Calculated properties

Calculations on a C atom (in C3H9AlNO; bonded to 3 H and C; one of 2 alike) of the adsorbed product of the step O-AlMe(OiPr)* + NH3 → O-Al(NH2)(OiPr)* + CH4 (earlier: AlMe2(OiPr) monomer binds at O-H and loses Me as CH4) on (101)-oriented α-cristobalite SiO2 with a single-silanol surface concentration of 4.9 × 10¹⁴ cm⁻² (coverage 0.61 per nm²) with PBEsol ΔSCF on r2SCAN+rVV10 geometries (remark: its lab check passed, but had no case like this; the product may have lower forms) yield an EB(C 1s) (adsorbate-free surface E_vac = 0, calibrated to one experimental line) of 290.04 eV.